Computed values

Within r²SCAN, ordered Zn₀.₅Cd₀.₅O (space group P4/mmm, No. 123) (remark: doubtful: the gap is so narrow that the bands may be crossed or inverted) is found to have a calculated energy gap of 0.02 eV.

MnVZn₆ (space group P4/mmm, No. 123) (-2.4% equibiaxial strain in (001)) was studied in PBEsol (remark: doubtful), where its atomic volume equals 12.8 Å^3/atom.